Relaxed structures from a DFT study of P at the coincidence interface of Cu(111) with Ta-terminated rock-salt TaN(111)

They can include metastable forms and reference structures, such as a clean host or a free molecule. Learned potentials proposed many of the starting structures, and made any amorphous part.

A periodic cell (Cu90N27PTa36), relaxed in r2SCAN with the first 31 atoms held:
154
Lattice="8.849 2.1896 0 -6.3207 6.5687 0 -0.1344 -0.0832 24.7872" pbc="T T T"
N 7.215 2.768 20.003
N 2.068 4.055 20.027
N 5.17 4.877 20.002
N -0.067 6.263 20.035
N 3.069 7.155 19.972
N 1.239 1.227 20.11
N 4.241 1.917 20.127
N -2.952 5.534 20.111
N -0.879 3.367 20.163
Ta 1.726 5.855 21.244
Ta 2.958 0.715 21.276
Ta 5.993 1.456 21.348
Ta 3.802 3.659 21.331
Ta 0.859 2.966 21.392
Ta -4.254 4.325 21.374
Ta -1.238 5.134 21.383
Ta -6.3 6.526 21.372
Ta -2.135 2.138 21.494
Cu 2.815 2.217 23.488
Cu 1.881 4.418 23.471
Cu -4.516 6.466 23.514
Cu 0.386 6.465 23.469
Cu 2.893 6.743 23.49
Cu -1.986 6.762 23.5
Cu 0.352 1.827 23.629
Cu 7.64 2.165 23.6
Cu 5.226 2.514 23.591
Cu -0.539 4.129 23.614
Cu -2.955 4.54 23.603
Cu 4.375 4.782 23.573
Cu -2.065 2.259 23.967
Cu 3.159 3.79 0.813
Cu -0.685 5.918 0.822
Cu 1.845 5.96 0.802
Cu 3.069 8.186 0.824
Cu 1.87 1.553 0.895
Cu 4.341 1.589 0.883
Cu 0.666 3.702 0.91
Cu -3.186 5.998 0.894
Cu 4.395 6.064 0.881
Cu 0.483 8.117 0.895
Cu -0.681 1.536 1.041
Cu -1.906 3.813 1.041
Cu 5.597 3.795 1.021
Cu 0.582 5.231 2.917
Cu 3.105 5.237 2.905
Cu 1.837 7.418 2.91
Cu 0.604 0.843 3.002
Cu 3.109 0.855 3.002
Cu -0.66 3.045 3.018
Cu 1.872 3.035 2.972
Cu 4.35 3.03 2.993
Cu 6.886 3.02 3.014
Cu -4.486 5.256 2.958
Cu -1.952 5.262 3.005
Cu 5.62 5.253 3.01
Cu -0.705 7.402 2.964
Cu -1.955 2.309 5.034
Cu 5.619 2.293 5.049
Cu 8.167 2.292 5.029
Cu -3.23 4.516 5.05
Cu -0.681 4.514 5.037
Cu 1.84 4.505 5.009
Cu 4.346 4.502 5.027
Cu 0.576 6.684 5.007
Cu 3.095 6.688 5.003
Cu 0.592 2.31 5.056
Cu 3.103 2.306 5.088
Cu -4.479 6.69 5.083
Cu -1.959 6.693 5.089
Cu -0.685 1.557 7.065
Cu -1.954 3.785 7.066
Cu 0.581 3.782 7.097
Cu 3.071 3.777 7.124
Cu 5.6 3.769 7.059
Cu -5.748 5.931 7.123
Cu -0.674 5.975 7.122
Cu 1.833 5.958 7.096
Cu 4.34 5.963 7.089
Cu 0.575 8.127 7.088
Cu 1.835 1.579 7.174
Cu 4.365 1.577 7.176
Cu -3.227 5.958 7.171
Cu -0.658 3.022 9.07
Cu 6.844 2.996 9.061
Cu 5.6 5.273 9.071
Cu 0.575 0.737 9.187
Cu 4.254 3.083 9.185
Cu 0.599 5.235 9.212
Cu -1.871 5.292 9.177
Cu 3.075 5.252 9.216
Cu 1.817 7.388 9.212
Cu 3.096 0.848 9.269
Cu 1.768 3.029 9.269
Cu -4.457 5.182 9.266
Cu -0.678 7.465 9.272
P -1.976 2.288 10.758
Cu 0.406 1.915 11.304
Cu 7.699 2.201 11.3
Cu 5.322 2.61 11.315
Cu -0.377 4.2 11.29
Cu -2.791 4.553 11.289
Cu 4.475 4.91 11.324
Cu 2.904 2.296 11.367
Cu 2.027 4.511 11.396
Cu -4.395 6.538 11.36
Cu 0.48 6.518 11.401
Cu -1.886 6.819 11.373
Cu 2.974 6.847 11.398
Ta -1.953 2.329 13.17
Ta 0.216 0.148 13.485
Ta 1.022 3.058 13.548
Ta 3.9 3.688 13.544
Ta -4.095 4.551 13.507
Ta -1.152 5.262 13.533
Ta 3.101 0.867 13.565
Ta 5.992 1.513 13.565
Ta 1.81 5.94 13.676
N 5.712 3.365 14.638
N -0.363 1.832 14.719
N -2.389 3.927 14.716
N 3.64 5.468 14.743
N 1.448 7.798 14.722
N -4.493 6.204 14.83
N 2.621 2.481 14.949
N 0.398 4.619 14.903
N -1.626 6.882 14.948
Ta 2.249 4.325 15.983
Ta 0.208 6.472 15.993
Ta 7.243 2.814 16.132
Ta 5.233 4.929 16.133
Ta 3.053 7.139 16.129
Ta 1.233 1.215 16.186
Ta 4.465 2.161 16.154
Ta -0.875 3.359 16.189
Ta -2.937 5.542 16.185
N 3.097 0.853 17.18
N 1.019 3.054 17.27
N -1.104 5.263 17.261
N 3.757 3.787 17.437
N 1.736 5.873 17.494
N -0.28 7.968 17.47
N -0.022 -0.041 17.587
N -4.236 4.34 17.585
N -2.112 2.155 17.669
Ta -0.271 1.831 18.709
Ta 2.554 2.355 18.699
Ta 5.399 3.081 18.703
Ta -2.374 4.012 18.709
Ta 0.348 4.535 18.698
Ta -4.466 6.226 18.667
Ta -1.755 6.803 18.703
Ta 3.381 5.319 18.886
Ta 1.249 7.53 18.901

A periodic cell (Cu90N27PTa36), relaxed in r2SCAN with the first 31 atoms held:
154
Lattice="8.849 2.1896 0 -6.3207 6.5687 0 -0.1344 -0.0832 24.7872" pbc="T T T"
N 7.215 2.768 20.003
N 2.068 4.055 20.027
N 5.17 4.877 20.002
N -0.067 6.263 20.035
N 3.069 7.155 19.972
N 1.239 1.227 20.11
N 4.241 1.917 20.127
N -2.952 5.534 20.111
N -0.879 3.367 20.163
Ta 1.726 5.855 21.244
Ta 2.958 0.715 21.276
Ta 5.993 1.456 21.348
Ta 3.802 3.659 21.331
Ta 0.859 2.966 21.392
Ta -4.254 4.325 21.374
Ta -1.238 5.134 21.383
Ta -6.3 6.526 21.372
Ta -2.135 2.138 21.494
Cu 2.815 2.217 23.488
Cu 1.881 4.418 23.471
Cu -4.516 6.466 23.514
Cu 0.386 6.465 23.469
Cu 2.893 6.743 23.49
Cu -1.986 6.762 23.5
Cu 0.352 1.827 23.629
Cu 7.64 2.165 23.6
Cu 5.226 2.514 23.591
Cu -0.539 4.129 23.614
Cu -2.955 4.54 23.603
Cu 4.375 4.782 23.573
Cu -2.065 2.259 23.967
Cu 3.151 3.781 0.809
Cu -0.694 5.908 0.814
Cu 1.836 5.952 0.796
Cu 3.06 8.177 0.822
Cu 1.863 1.542 0.89
Cu 4.331 1.581 0.878
Cu 0.658 3.689 0.904
Cu -3.194 5.988 0.891
Cu 4.387 6.057 0.878
Cu 0.471 8.109 0.887
Cu -0.687 1.525 1.036
Cu -1.915 3.805 1.04
Cu 5.588 3.789 1.011
Cu 0.565 5.212 2.903
Cu 3.09 5.222 2.889
Cu 1.817 7.403 2.9
Cu 0.593 0.827 2.996
Cu 3.096 0.837 2.999
Cu -0.674 3.029 3.011
Cu 1.859 3.017 2.961
Cu 4.337 3.015 2.982
Cu 6.869 3.007 2.998
Cu -4.5 5.244 2.95
Cu -1.965 5.247 3.004
Cu 5.604 5.24 3.001
Cu -0.723 7.385 2.953
Cu -1.976 2.292 5.021
Cu 0.574 2.288 5.041
Cu 5.598 2.267 5.025
Cu 8.141 2.271 5.006
Cu -3.247 4.5 5.039
Cu -0.702 4.494 5.032
Cu 1.825 4.486 4.985
Cu 4.324 4.484 5.009
Cu 0.544 6.65 4.996
Cu 3.069 6.673 4.979
Cu 3.082 2.284 5.078
Cu -4.495 6.669 5.087
Cu -1.978 6.67 5.097
Cu -0.709 1.523 7.038
Cu 5.574 3.726 7.018
Cu 4.302 5.951 7.041
Cu 0.541 8.076 7.05
Cu -1.973 3.763 7.057
Cu 0.583 3.767 7.052
Cu 3.051 3.754 7.115
Cu 1.804 5.933 7.071
Cu 3.063 8.104 7.099
Cu 1.806 1.558 7.175
Cu 4.335 1.557 7.169
Cu -3.246 5.929 7.193
Cu -0.731 5.93 7.168
Cu -0.635 2.981 8.982
Cu 6.812 2.955 8.998
Cu 5.556 5.205 8.96
Cu 0.515 0.721 9.192
Cu 4.259 3.082 9.185
Cu -4.535 5.163 9.204
Cu 0.573 5.205 9.177
Cu 3.052 5.237 9.19
Cu 1.773 7.359 9.189
Cu 3.072 0.835 9.263
Cu 1.764 3.013 9.272
Cu -1.966 5.17 9.312
Cu -0.717 7.421 9.252
Cu -1.959 2.284 10.783
Cu 0.447 1.888 11.304
Cu 7.697 2.206 11.26
Cu 5.32 2.612 11.297
Cu -0.291 4.164 11.27
Cu 4.519 4.973 11.268
Cu -4.374 6.496 11.335
Cu 2.913 2.263 11.382
Cu 2.087 4.502 11.384
Cu 0.481 6.508 11.38
Cu -1.89 6.797 11.375
Cu 2.919 6.851 11.377
P -2.547 4.429 11.477
Ta -1.909 2.336 13.284
Ta 0.234 0.156 13.446
Ta -4.031 4.574 13.423
Ta 6.01 1.52 13.52
Ta 1.035 3.077 13.538
Ta 3.931 3.736 13.531
Ta 3.111 0.876 13.586
Ta -1.124 5.266 13.551
Ta 1.834 5.954 13.656
N 5.727 3.349 14.648
N 3.664 5.527 14.723
N 1.465 7.799 14.692
N -0.319 1.829 14.751
N -2.393 3.963 14.775
N -4.493 6.183 14.834
N 2.629 2.492 14.939
N 0.437 4.634 14.933
N -1.599 6.897 14.961
Ta 2.296 4.333 16.006
Ta 0.238 6.494 16.014
Ta 4.471 2.184 16.145
Ta 7.265 2.792 16.136
Ta 5.202 4.907 16.137
Ta 3.027 7.132 16.145
Ta 1.231 1.197 16.197
Ta -0.86 3.363 16.214
Ta -2.937 5.566 16.221
N 3.107 0.879 17.187
N 1.032 3.053 17.262
N -1.092 5.266 17.263
N 3.756 3.77 17.475
N 1.73 5.859 17.516
N -0.293 7.979 17.478
N -0.019 -0.032 17.613
N -4.234 4.334 17.581
N -2.113 2.152 17.657
Ta -0.275 1.837 18.711
Ta 2.541 2.349 18.708
Ta 5.407 3.091 18.712
Ta -2.371 4.008 18.705
Ta 0.351 4.536 18.704
Ta -4.464 6.219 18.666
Ta -1.756 6.795 18.703
Ta 3.377 5.329 18.89
Ta 1.254 7.528 18.895

A periodic cell (Cu90N27PTa36), relaxed in r2SCAN with the first 31 atoms held:
154
Lattice="8.849 2.1896 0 -6.3207 6.5687 0 -0.1344 -0.0832 24.7872" pbc="T T T"
N 7.215 2.768 20.003
N 2.068 4.055 20.027
N 5.17 4.877 20.002
N -0.067 6.263 20.035
N 3.069 7.155 19.972
N 1.239 1.227 20.11
N 4.241 1.917 20.127
N -2.952 5.534 20.111
N -0.879 3.367 20.163
Ta 1.726 5.855 21.244
Ta 2.958 0.715 21.276
Ta 5.993 1.456 21.348
Ta 3.802 3.659 21.331
Ta 0.859 2.966 21.392
Ta -4.254 4.325 21.374
Ta -1.238 5.134 21.383
Ta -6.3 6.526 21.372
Ta -2.135 2.138 21.494
Cu 2.815 2.217 23.488
Cu 1.881 4.418 23.471
Cu -4.516 6.466 23.514
Cu 0.386 6.465 23.469
Cu 2.893 6.743 23.49
Cu -1.986 6.762 23.5
Cu 0.352 1.827 23.629
Cu 7.64 2.165 23.6
Cu 5.226 2.514 23.591
Cu -0.539 4.129 23.614
Cu -2.955 4.54 23.603
Cu 4.375 4.782 23.573
Cu -2.065 2.259 23.967
Cu 3.173 3.786 0.805
Cu -0.671 5.914 0.821
Cu -5.768 5.992 0.819
Cu 1.858 5.955 0.796
Cu 1.883 1.548 0.888
Cu 4.354 1.587 0.882
Cu 0.68 3.696 0.902
Cu -3.172 5.996 0.888
Cu 4.411 6.061 0.876
Cu 0.494 8.112 0.892
Cu -0.67 1.529 1.031
Cu -1.892 3.812 1.036
Cu 5.609 3.789 1.02
Cu 0.607 5.219 2.908
Cu 3.13 5.229 2.892
Cu -4.463 5.251 2.946
Cu 1.858 7.41 2.895
Cu 0.625 0.836 2.989
Cu 3.133 0.849 2.998
Cu -0.64 3.034 3.003
Cu 1.898 3.027 2.959
Cu 4.371 3.022 2.992
Cu 6.905 3.01 3.005
Cu 5.642 5.246 3.002
Cu -1.93 5.257 3
Cu -0.685 7.394 2.959
Cu -1.928 2.297 5.022
Cu 0.629 2.303 5.03
Cu 5.645 2.283 5.039
Cu 8.196 2.279 5.011
Cu -3.2 4.508 5.035
Cu -0.647 4.501 5.015
Cu 1.887 4.491 5
Cu 4.376 4.491 5.021
Cu 0.605 6.665 4.986
Cu 3.121 6.683 4.977
Cu 3.136 2.297 5.093
Cu -4.447 6.68 5.072
Cu -1.929 6.686 5.093
Cu -0.629 1.555 7.018
Cu -1.909 3.778 7.038
Cu 4.354 5.964 7.045
Cu 0.607 8.097 7.042
Cu 0.643 3.774 7.06
Cu 5.63 3.756 7.051
Cu -5.714 5.92 7.11
Cu -0.64 5.945 7.105
Cu 1.87 5.939 7.074
Cu 1.87 1.559 7.161
Cu 4.401 1.567 7.196
Cu 3.139 3.744 7.169
Cu -3.193 5.937 7.173
Cu 6.939 2.996 8.947
Cu -0.607 3.008 9.009
Cu 5.631 5.302 8.98
Cu 0.58 0.733 9.179
Cu 1.82 3.008 9.244
Cu -1.831 5.244 9.19
Cu 0.641 5.2 9.199
Cu 3.11 5.23 9.182
Cu -0.615 7.41 9.213
Cu 1.846 7.367 9.185
Cu 3.117 0.822 9.259
Cu 4.406 3.051 9.319
Cu -4.443 5.17 9.269
Cu -1.983 2.307 10.79
Cu 7.576 2.177 11.237
Cu 0.392 1.867 11.295
Cu -0.396 4.152 11.263
Cu -2.79 4.607 11.308
Cu 4.453 5 11.283
Cu -1.857 6.886 11.346
Cu 2.9 2.288 11.357
Cu 2.024 4.506 11.38
Cu 0.492 6.434 11.384
Cu -4.376 6.537 11.369
Cu 2.935 6.889 11.392
P 5.295 2.866 11.503
Ta -1.998 2.314 13.294
Ta 0.128 0.122 13.464
Ta 5.945 1.532 13.474
Ta 1.002 3.047 13.511
Ta 3.88 3.681 13.53
Ta -4.14 4.502 13.504
Ta -1.174 5.266 13.499
Ta 3.064 0.845 13.569
Ta 1.782 5.926 13.684
N -0.365 1.825 14.724
N 5.646 3.307 14.722
N -2.418 3.948 14.73
N 3.612 5.441 14.816
N -4.529 6.2 14.779
N 1.375 7.782 14.754
N 2.608 2.488 14.943
N 0.349 4.591 14.852
N -1.613 6.893 14.938
Ta 2.174 4.325 15.976
Ta 0.216 6.413 15.993
Ta 3.073 7.179 16.145
Ta 1.205 1.195 16.166
Ta 4.443 2.148 16.208
Ta 7.254 2.818 16.163
Ta -0.898 3.356 16.184
Ta 5.247 4.939 16.174
Ta -2.972 5.546 16.165
N 3.067 0.843 17.17
N 1.001 3.034 17.266
N -1.135 5.26 17.252
N 3.739 3.807 17.415
N 1.744 5.88 17.495
N -0.266 7.955 17.455
N -0.021 -0.033 17.611
N -4.232 4.345 17.596
N -2.107 2.156 17.695
Ta -0.27 1.841 18.718
Ta 2.564 2.365 18.689
Ta 5.388 3.081 18.689
Ta -2.362 4.012 18.714
Ta 0.347 4.543 18.692
Ta -4.463 6.226 18.673
Ta -1.755 6.814 18.691
Ta 3.374 5.317 18.881
Ta 1.246 7.531 18.907

A periodic cell (Cu90N27PTa36), relaxed in r2SCAN with the first 31 atoms held:
154
Lattice="8.849 2.1896 0 -6.3207 6.5687 0 -0.1344 -0.0832 24.7872" pbc="T T T"
N 7.215 2.768 20.003
N 2.068 4.055 20.027
N 5.17 4.877 20.002
N -0.067 6.263 20.035
N 3.069 7.155 19.972
N 1.239 1.227 20.11
N 4.241 1.917 20.127
N -2.952 5.534 20.111
N -0.879 3.367 20.163
Ta 1.726 5.855 21.244
Ta 2.958 0.715 21.276
Ta 5.993 1.456 21.348
Ta 3.802 3.659 21.331
Ta 0.859 2.966 21.392
Ta -4.254 4.325 21.374
Ta -1.238 5.134 21.383
Ta -6.3 6.526 21.372
Ta -2.135 2.138 21.494
Cu 2.815 2.217 23.488
Cu 1.881 4.418 23.471
Cu -4.516 6.466 23.514
Cu 0.386 6.465 23.469
Cu 2.893 6.743 23.49
Cu -1.986 6.762 23.5
Cu 0.352 1.827 23.629
Cu 7.64 2.165 23.6
Cu 5.226 2.514 23.591
Cu -0.539 4.129 23.614
Cu -2.955 4.54 23.603
Cu 4.375 4.782 23.573
Cu -2.065 2.259 23.967
Cu 3.152 3.792 0.809
Cu -0.694 5.919 0.813
Cu 1.838 5.962 0.796
Cu 3.062 8.188 0.817
Cu 1.862 1.553 0.891
Cu 4.331 1.592 0.879
Cu 0.659 3.702 0.907
Cu -3.193 6 0.89
Cu 4.389 6.066 0.877
Cu 0.472 8.12 0.889
Cu -0.688 1.535 1.038
Cu -1.912 3.814 1.036
Cu 5.588 3.799 1.016
Cu 0.567 5.234 2.9
Cu 3.092 5.241 2.895
Cu 1.826 7.423 2.896
Cu 0.592 0.846 2.995
Cu 3.096 0.858 2.997
Cu -0.672 3.045 3.013
Cu 1.861 3.036 2.962
Cu 4.337 3.035 2.986
Cu 6.87 3.022 3.007
Cu -4.499 5.261 2.95
Cu -1.967 5.265 2.997
Cu 5.607 5.258 3.002
Cu -0.722 7.405 2.952
Cu -1.976 2.313 5.025
Cu 0.578 2.311 5.045
Cu 5.596 2.296 5.036
Cu 8.15 2.295 5.018
Cu -3.248 4.523 5.042
Cu -0.7 4.52 5.021
Cu 1.821 4.508 4.986
Cu 4.327 4.511 5.019
Cu 0.559 6.685 4.979
Cu 3.076 6.696 4.989
Cu 3.086 2.312 5.082
Cu -4.495 6.694 5.076
Cu -1.979 6.698 5.082
Cu -0.712 1.56 7.037
Cu -1.971 3.791 7.049
Cu 5.57 3.771 7.045
Cu 0.565 3.789 7.067
Cu 3.047 3.789 7.114
Cu -5.764 5.933 7.118
Cu -0.694 5.981 7.101
Cu 1.808 5.959 7.067
Cu 4.31 5.983 7.073
Cu 0.547 8.117 7.052
Cu 1.815 1.583 7.165
Cu 4.336 1.58 7.176
Cu -3.247 5.962 7.177
Cu -0.68 3.005 9.026
Cu 6.813 2.99 9.005
Cu 5.578 5.278 9.017
Cu 0.489 0.771 9.134
Cu 4.249 3.106 9.183
Cu -1.865 5.243 9.156
Cu 0.582 5.225 9.172
Cu 3.06 5.285 9.189
Cu 1.765 7.387 9.178
Cu 3.055 0.854 9.271
Cu 1.752 3.045 9.254
Cu -4.469 5.22 9.302
Cu -0.723 7.461 9.259
Cu -2.02 2.267 10.836
Cu -0.404 4.168 11.248
Cu 0.382 1.874 11.272
Cu 7.598 2.183 11.268
Cu 5.252 2.609 11.309
Cu -2.798 4.538 11.263
Cu 4.437 4.912 11.277
Cu 2.846 2.295 11.368
Cu 2.004 4.522 11.371
P -4.317 6.483 11.448
Cu 0.469 6.488 11.374
Cu -1.894 6.822 11.372
Cu 2.97 6.897 11.376
Ta -1.931 2.351 13.304
Ta 0.238 0.178 13.409
Ta 6.007 1.525 13.528
Ta 1.018 3.068 13.531
Ta 3.903 3.702 13.513
Ta -4.065 4.532 13.482
Ta -1.127 5.259 13.522
Ta 3.104 0.866 13.584
Ta 1.832 5.962 13.651
N 5.699 3.347 14.647
N 3.646 5.489 14.75
N 1.476 7.811 14.689
N -0.325 1.818 14.755
N -2.389 3.964 14.761
N -4.515 6.186 14.837
N 0.424 4.64 14.906
N -1.606 6.886 14.947
N 2.626 2.5 14.95
Ta 2.262 4.346 16.006
Ta 0.235 6.496 16.023
Ta 4.479 2.171 16.148
Ta 7.25 2.788 16.136
Ta 5.234 4.919 16.141
Ta 3.002 7.119 16.148
Ta 1.236 1.197 16.205
Ta -0.869 3.366 16.204
Ta -2.939 5.556 16.21
N 3.111 0.868 17.186
N 1.023 3.052 17.261
N -1.097 5.266 17.257
N 3.764 3.779 17.447
N 1.723 5.856 17.53
N -0.294 7.973 17.489
N -0.024 -0.034 17.604
N -4.237 4.336 17.578
N -2.107 2.15 17.666
Ta -0.272 1.84 18.713
Ta 2.546 2.355 18.698
Ta 5.404 3.088 18.71
Ta -2.375 4.006 18.704
Ta 0.35 4.533 18.706
Ta -4.465 6.222 18.664
Ta -1.756 6.794 18.706
Ta 3.379 5.325 18.883
Ta 1.254 7.527 18.901

A periodic cell (Cu90N27PTa36), relaxed in r2SCAN with the first 31 atoms held:
154
Lattice="8.849 2.1896 0 -6.3207 6.5687 0 -0.1344 -0.0832 24.7872" pbc="T T T"
N 7.215 2.768 20.003
N 2.068 4.055 20.027
N 5.17 4.877 20.002
N -0.067 6.263 20.035
N 3.069 7.155 19.972
N 1.239 1.227 20.11
N 4.241 1.917 20.127
N -2.952 5.534 20.111
N -0.879 3.367 20.163
Ta 1.726 5.855 21.244
Ta 2.958 0.715 21.276
Ta 5.993 1.456 21.348
Ta 3.802 3.659 21.331
Ta 0.859 2.966 21.392
Ta -4.254 4.325 21.374
Ta -1.238 5.134 21.383
Ta -6.3 6.526 21.372
Ta -2.135 2.138 21.494
Cu 2.815 2.217 23.488
Cu 1.881 4.418 23.471
Cu -4.516 6.466 23.514
Cu 0.386 6.465 23.469
Cu 2.893 6.743 23.49
Cu -1.986 6.762 23.5
Cu 0.352 1.827 23.629
Cu 7.64 2.165 23.6
Cu 5.226 2.514 23.591
Cu -0.539 4.129 23.614
Cu -2.955 4.54 23.603
Cu 4.375 4.782 23.573
Cu -2.065 2.259 23.967
Cu 3.159 3.807 0.812
Cu -0.685 5.935 0.817
Cu -5.781 6.014 0.817
Cu 1.846 5.977 0.797
Cu 1.869 1.569 0.893
Cu 4.338 1.605 0.881
Cu 0.669 3.718 0.907
Cu -3.185 6.015 0.887
Cu 4.399 6.082 0.874
Cu 0.48 8.136 0.892
Cu -0.679 1.552 1.04
Cu -1.903 3.829 1.03
Cu 5.595 3.81 1.018
Cu -4.487 5.288 2.947
Cu 0.583 5.258 2.902
Cu 3.108 5.27 2.896
Cu 1.836 7.449 2.898
Cu 0.605 0.87 3.001
Cu 3.107 0.882 2.999
Cu 6.885 3.048 3.009
Cu -0.657 3.072 3.009
Cu 1.874 3.062 2.966
Cu 4.347 3.056 2.989
Cu -1.952 5.288 2.994
Cu 5.624 5.281 2.995
Cu -0.708 7.43 2.955
Cu -1.952 2.348 5.024
Cu 0.595 2.345 5.047
Cu 5.617 2.331 5.036
Cu 8.169 2.332 5.026
Cu 1.849 4.547 4.988
Cu 4.348 4.546 5.007
Cu -3.234 4.558 5.027
Cu -0.679 4.554 5.019
Cu 0.575 6.717 4.983
Cu 3.09 6.744 4.994
Cu 3.101 2.342 5.092
Cu -4.481 6.729 5.091
Cu -1.96 6.733 5.079
Cu -1.968 3.844 7.025
Cu 0.601 3.836 7.05
Cu 5.593 3.82 7.034
Cu 0.572 8.148 7.046
Cu -0.682 1.599 7.058
Cu 3.088 3.832 7.105
Cu -0.673 6.018 7.111
Cu 1.838 6.011 7.075
Cu 4.323 6.03 7.056
Cu 1.83 1.624 7.193
Cu 4.371 1.625 7.179
Cu -5.746 6.015 7.171
Cu -3.221 6.008 7.164
Cu 6.815 3.018 8.976
Cu -0.679 3.113 8.958
Cu 5.596 5.333 9.011
Cu 1.804 3.122 9.206
Cu 4.284 3.153 9.196
Cu -4.461 5.246 9.249
Cu -1.861 5.31 9.172
Cu 0.609 5.28 9.189
Cu 3.085 5.315 9.2
Cu 1.822 7.443 9.184
Cu 0.533 0.894 9.325
Cu 3.108 0.889 9.265
Cu -0.672 7.497 9.275
Cu -1.964 2.298 10.787
Cu -0.316 4.114 11.244
Cu 7.642 2.156 11.279
Cu 5.285 2.621 11.325
Cu -2.751 4.581 11.274
Cu 4.51 4.935 11.288
Cu 2.835 2.308 11.351
Cu 2.078 4.575 11.383
Cu -4.389 6.545 11.361
Cu 0.45 6.475 11.396
Cu -1.905 6.868 11.385
Cu 2.97 6.86 11.385
P 0.224 1.809 11.492
Ta -1.951 2.329 13.286
Ta 0.213 0.153 13.489
Ta 1.024 3.03 13.511
Ta 3.895 3.689 13.498
Ta -4.078 4.553 13.463
Ta -1.123 5.239 13.51
Ta 3.114 0.857 13.586
Ta 6.021 1.52 13.559
Ta 1.821 5.942 13.672
N 5.684 3.359 14.657
N -2.386 3.952 14.741
N 3.652 5.461 14.698
N -0.333 1.813 14.785
N -4.498 6.189 14.841
N 1.475 7.793 14.768
N 0.428 4.608 14.912
N -1.624 6.867 14.929
N 2.628 2.5 14.958
Ta 2.277 4.347 16.004
Ta 0.192 6.48 15.992
Ta 5.209 4.945 16.14
Ta 3.074 7.088 16.142
Ta 1.258 1.21 16.226
Ta 4.48 2.155 16.153
Ta 7.208 2.798 16.155
Ta -0.868 3.359 16.209
Ta -2.953 5.528 16.195
N 3.122 0.848 17.189
N 1.028 3.059 17.274
N -1.105 5.259 17.259
N 3.767 3.766 17.451
N 1.719 5.872 17.502
N -0.289 7.952 17.488
N -4.224 4.338 17.62
N -6.35 6.519 17.565
N -2.12 2.16 17.668
Ta -0.276 1.828 18.705
Ta 2.548 2.347 18.703
Ta 5.411 3.079 18.708
Ta -2.367 4.007 18.714
Ta 0.353 4.535 18.704
Ta -4.476 6.226 18.666
Ta -1.753 6.793 18.71
Ta 3.379 5.32 18.884
Ta 1.259 7.524 18.899
